Computed values

YSiTe3 (space group P-31m) by r²SCAN+rVV10 → E_exf 15.3 meV/Å^2, E_exf 69 meV/atom, exfoliation energy from a more stable stacking 15.5 meV/Å^2
BaZnSn2F8 (space group P-1) by r²SCAN+rVV10 → E_exf 29.4 meV/Å^2, E_exf 75 meV/atom, exfoliation energy of the unrelaxed monolayer 45.5 meV/Å^2
Sr6RhN (space group C2/m) by r²SCAN+rVV10 → E_exf 47.1 meV/Å^2, E_exf 279 meV/atom, monolayer density of states at the Fermi level 0.45 per eV per atom, single-layer work function Φ 2.64 eV, net magnetisation M of the isolated layer 0.77 μB per formula unit
NaBNH5 (space group Pbca) by r²SCAN+rVV10 → E_exf 15.3 meV/Å^2, E_exf 19 meV/atom, depth of the monolayer valence band maximum below the vacuum level 5.16 eV, monolayer electron affinity 0.66 eV
Ce2Te5 (space group Cmcm) by r²SCAN+rVV10 → E_exf 22.5 meV/Å^2, E_exf 32 meV/atom, monolayer density of states at the Fermi level 1.32 per eV per atom, single-layer work function Φ 5.14 eV, net magnetisation M of the isolated layer 0.08 μB per formula unit
AmI5 (space group Cm) by r²SCAN+rVV10 → E_exf 10.4 meV/Å^2, E_exf 67 meV/atom, vacuum potential jump across the isolated layer 0.11 eV, net magnetisation M of the isolated layer 6.02 μB per formula unit, layer thickness between outermost atomic planes 3.81 Å
SnSb2Te4 (space group R-3m) by r²SCAN+rVV10 → E_exf 19.4 meV/Å^2, E_exf 45 meV/atom, depth of the monolayer valence band maximum below the vacuum level 4.94 eV
Te2Se (space group P6_3mc) by r²SCAN+rVV10 → E_exf 21.4 meV/Å^2, E_exf 102 meV/atom, vacuum potential jump across the isolated layer 0.61 eV, layer thickness between outermost atomic planes 3.46 Å
Ba4Pt (space group Cmce) by r²SCAN+rVV10 → E_exf 42.7 meV/Å^2, E_exf 284 meV/atom, monolayer density of states at the Fermi level 0.82 per eV per atom, single-layer work function Φ 2.46 eV, net magnetisation M of the isolated layer 0.36 μB per formula unit
Sc3Te4 (space group R3m) by r²SCAN+rVV10 → E_exf 18.4 meV/Å^2, E_exf 39 meV/atom, monolayer density of states at the Fermi level 0.36 per eV per atom, vacuum potential jump across the isolated layer 0.17 eV, layer thickness between outermost atomic planes 10.29 Å
HfSbS4 (space group C2/m) by r²SCAN+rVV10 → E_exf 16.6 meV/Å^2, E_exf 65 meV/atom, monolayer density of states at the Fermi level 0.31 per eV per atom, single-layer work function Φ 5.94 eV, layer thickness between outermost atomic planes 2.93 Å
CrSBr (space group Pmmn) by r²SCAN+rVV10 → E_exf 15.2 meV/Å^2, E_exf 42 meV/atom, depth of the monolayer valence band maximum below the vacuum level 6.55 eV, monolayer electron affinity 5.43 eV
YbCd(OH)2Br2 (space group P3m1) by r²SCAN+rVV10 → E_exf 36.7 meV/Å^2, E_exf 59 meV/atom, monolayer density of states at the Fermi level 0.69 per eV per atom, vacuum potential jump across the isolated layer 2.36 eV, net magnetisation M of the isolated layer 0.33 μB per formula unit
RhPBr2 (space group P3m1) by r²SCAN+rVV10 → E_exf 19.5 meV/Å^2, E_exf 53 meV/atom, vacuum potential jump across the isolated layer 0.53 eV, layer thickness between outermost atomic planes 4.91 Å
AuTeSe4 (space group C2/m) by r²SCAN+rVV10 → E_exf 21.6 meV/Å^2, E_exf 144 meV/atom, exfoliation energy from a more stable stacking 23.1 meV/Å^2, monolayer density of states at the Fermi level 0.32 per eV per atom, single-layer work function Φ 4.76 eV
Mn5O9F (space group P1) by r²SCAN+U+rVV10 → E_exf 21.4 meV/Å^2, E_exf 52 meV/atom, vacuum potential jump across the isolated layer 0.13 eV, net magnetisation M of the isolated layer 16 μB per formula unit